Simulation summary

When the reaction Ru(chd)(CO)3* → Ru(CO)3* + chd* on Ru(10-15) (chd: 1,3-cyclohexadiene) is calculated with rev-vdW-DF2 (remark: it probably has a faster way to split; DFT didn't follow the whole path), the TS Ru···C distance (bond cleavage) is 2.18 angstrom, the abs(ν_imag) at the TS, rigid slab is 50 cm^-1, the total net Bader charge of the adsorbed species in the TS geometry is -1.68 e and the ZPE correction to the forward barrier is -0.12 eV.